At the r2SCAN meta-GGA level, the point defect Fe_Al in ordered In0.125Al0.875N in Cm, no. 8 (ordered compound, not a random alloy, Wyckoff site 2a, 4 × N at d_avg = 1.91 Å) shows a Fe site-projected magnetic moment inside the PAW augmentation sphere, defect charge 0 of 3.90 μB and a Fe site-projected magnetic moment inside the PAW augmentation sphere, defect charge -1 of 3.44 μB. At the r2SCAN meta-GGA level, the point defect Fe_Ti in anatase titania in I41/amd, no. 141 shows a Fe site-projected magnetic moment inside the PAW augmentation sphere, defect charge -1 of 4.08 μB and a Fe site-projected magnetic moment inside the PAW augmentation sphere, defect charge -2 of 3.83 μB. At the r2SCAN meta-GGA level, the point defect Fe_Zr in m-zirconium oxide shows a Fe site-projected magnetic moment inside the PAW augmentation sphere, defect charge +1 of 2.59 μB, a Fe site-projected magnetic moment inside the PAW augmentation sphere, defect charge 0 of 3.40 μB, a Fe site-projected magnetic moment inside the PAW augmentation sphere, defect charge -1 of 4.11 μB and a Fe site-projected magnetic moment inside the PAW augmentation sphere, defect charge -2 of 3.65 μB. According to r2SCAN meta-GGA, the point defect Fe_i in α-gallium(III) nitride (remark: a lower state may be missing) has a Fe site-projected magnetic moment inside the PAW augmentation sphere, defect charge +1 of 2.67 μB and a Fe site-projected magnetic moment inside the PAW augmentation sphere, defect charge 0 of 1.87 μB. According to r2SCAN meta-GGA, the point defect Fe_Al in wurtzite aluminium nitride has a Fe site-projected magnetic moment inside the PAW augmentation sphere, defect charge 0 of 3.90 μB and a Fe site-projected magnetic moment inside the PAW augmentation sphere, defect charge -1 of 3.42 μB. According to r2SCAN meta-GGA, the point defect Fe_Al in yttrium aluminum nitride YAl3N4 in Cm, no. 8 (ordered compound, not a random alloy, Wyckoff site 2a, 4 × N at d_avg = 1.96 Å) has a Fe site-projected magnetic moment inside the PAW augmentation sphere, defect charge +2 of 2.58 μB, a Fe site-projected magnetic moment inside the PAW augmentation sphere, defect charge +1 of 3.31 μB, a Fe site-projected magnetic moment inside the PAW augmentation sphere, defect charge 0 of 3.83 μB and a Fe site-projected magnetic moment inside the PAW augmentation sphere, defect charge -1 of 3.40 μB.